Computed values

GFN1-xTB (tight binding) predicts that B1 indium mononitride has a Hill shear modulus of 72.98 GPa, a Young's modulus (Voigt–Reuss–Hill average) of 183.3 GPa, a total energy per atom referenced to the wurtzite (B4) structure of 124.8 meV atom⁻¹, a VRH Poisson's ratio of 0.256, a longitudinal wave speed cL in a polycrystal of 5.459 km s⁻¹ and a transverse elastic wave velocity in the polycrystal of 3.127 km s⁻¹.
DFT (PBE) gives Eu3STe2 (space group P-3m1) a Hill shear modulus of 26.99 GPa, a Young's modulus (Voigt–Reuss–Hill average) of 65.59 GPa, an elastic stiffness coefficient c11 of 70.72 GPa, an elastic stiffness coefficient c12 of 17.37 GPa, an elastic stiffness coefficient c13 of 26.18 GPa and an elastic stiffness coefficient c33 of 64.57 GPa.
GFN1-xTB (tight binding) gives V5CN4 (space group I4/m) a Hill shear modulus of 78.79 GPa, a Young's modulus (Voigt–Reuss–Hill average) of 206.1 GPa, an elastic stiffness coefficient c11 of 291.3 GPa, an elastic stiffness coefficient c12 of 130.4 GPa, an elastic stiffness coefficient c13 of 115.5 GPa and an elastic stiffness coefficient c33 of 303.8 GPa.
MACE-MPA-0 (machine-learned potential) predicts that Pb3HfTi2O9 (space group P4mm) has a Hill shear modulus of 22.03 GPa, a Young's modulus (Voigt–Reuss–Hill average) of 59.77 GPa, an elastic stiffness coefficient c11 of 181.1 GPa, an elastic stiffness coefficient c12 of 83.38 GPa, an elastic stiffness coefficient c13 of 59.12 GPa and an elastic stiffness coefficient c33 of 49.70 GPa.
PET-OMAD-S (machine-learned potential) predicts that W2Si3C5 (space group I-4m2) has a Hill shear modulus of 51.90 GPa, a Young's modulus (Voigt–Reuss–Hill average) of 144.8 GPa, an elastic stiffness coefficient c11 of 368.5 GPa, an elastic stiffness coefficient c12 of 104.5 GPa, an elastic stiffness coefficient c13 of 189.2 GPa and an elastic stiffness coefficient c33 of 371.1 GPa.
GFN1-xTB (tight binding) gives zinc-blende SnGe a Hill shear modulus of 22.37 GPa, a Young's modulus (Voigt–Reuss–Hill average) of 60.20 GPa and a total energy with respect to the C2/m structure of 251.8 meV atom⁻¹.
SevenNet-l3i5 (machine-learned potential) predicts that CuZnO2 (space group P-4m2) has a Hill shear modulus of 13.98 GPa, a Young's modulus (Voigt–Reuss–Hill average) of 40.38 GPa, an elastic stiffness coefficient c11 of 159.7 GPa, an elastic stiffness coefficient c12 of 97.26 GPa, an elastic stiffness coefficient c13 of 115.8 GPa and an elastic stiffness coefficient c33 of 122.1 GPa.
DFT (PBE) gives Pb4SeTe3 (space group P4/mmm) a Hill shear modulus of 25.66 GPa, a Young's modulus (Voigt–Reuss–Hill average) of 63.72 GPa, an elastic stiffness coefficient c11 of 74.53 GPa, an elastic stiffness coefficient c12 of 42.98 GPa, an elastic stiffness coefficient c13 of 6.93 GPa and an elastic stiffness coefficient c33 of 107.2 GPa.
PBE+D3(BJ) predicts that InGaS2 (space group R3m) (using the InGaSe2 cell parameters) has a Hill shear modulus of 11.44 GPa, a Young's modulus (Voigt–Reuss–Hill average) of 25.84 GPa, an elastic stiffness coefficient c11 of 60.77 GPa, an elastic stiffness coefficient c12 of 10.72 GPa and an elastic stiffness coefficient c13 of 1.06 GPa.
DFT (PBE) gives Sc2O2Te (space group I4/mmm) a Hill shear modulus of 41.72 GPa, a Young's modulus (Voigt–Reuss–Hill average) of 108.3 GPa, an elastic stiffness coefficient c11 of 208.4 GPa, an elastic stiffness coefficient c12 of 56.74 GPa, an elastic stiffness coefficient c13 of 38.14 GPa and an elastic stiffness coefficient c33 of 141.3 GPa.
DFT (PBE) gives Li6MnCl8 (space group Fm-3m) a Hill shear modulus of 16.47 GPa, a Young's modulus (Voigt–Reuss–Hill average) of 41.40 GPa, an elastic stiffness coefficient c11 of 44.59 GPa, an elastic stiffness coefficient c12 of 20.22 GPa, an elastic stiffness coefficient c44 of 20.16 GPa and a maximum local spin moment of 4.331 Bohr magnetons.
PET-OMat-S (machine-learned potential) predicts that InScN2 (space group P3m1) has a Hill shear modulus of 50.10 GPa, a Young's modulus (Voigt–Reuss–Hill average) of 133.0 GPa, an elastic stiffness coefficient c11 of 211.4 GPa, an elastic stiffness coefficient c12 of 105.2 GPa, an elastic stiffness coefficient c13 of 90.93 GPa and an elastic stiffness coefficient c33 of 166.7 GPa.